Calculated properties

bare (010) face of beta-Ga2O3, surface Ga atom (bonded to 3 O, and to C of the adsorbate; 0.1 Å above the adsorbate-free surface's top heavy atom) beside reacted AlMe2Cl (split into CH3AlCl (on Ga and O) and CH3 (on Ga)), adsorbed at a surface density of 0.73 × 10¹⁴ per cm²
functional: PBEsol ΔSCF on r2SCAN+rVV10 geometries
remark: its lab check passed, but had no case like this; the surface is metastable, as it has a lower form; its calibration, in a metal, may not carry over; other products may be lower
Ga 2p3/2 binding energy (referenced to the vacuum level of the adsorbate-free surface, calibrated to one measured line): 1122.71 eV

amorphous InGaZnO4 with 6.9 OH per nm², surface Ga atom (bonded to 4 O, and to N of the adsorbate; 0.8 Å below the adsorbate-free surface's top heavy atom) beside intact adsorbed Hf(NEtMe)4, coverage 0.43 per nm²
functional: HSE06 ΔSCF on r2SCAN+rVV10 geometries
remark: its lab check passed, but had no case like this; one small patch, and a learned potential made the glass; the surface is metastable, as it has a lower form; its calibration, in a metal, may not carry over; at best metastable, as a reacted form is lower
Ga 2p3/2 binding energy (referenced to the vacuum level of the adsorbate-free surface, calibrated to one measured line): 1121.91 eV